{"formula": "a-InGaZnO₄ cooled at a rate of 270 × 10¹² K/s", "case": "O atom (bonded to 2 In and 2 Zn at 1.90 to 2.38 Å), pristine, quenched model 1", "xc": "HSE06 on r2SCAN geometries", "remark": "such values missed their lab check; a learned potential made the glass", "¹⁷O quadrupolar coupling constant C_Q [MHz]": 3.36}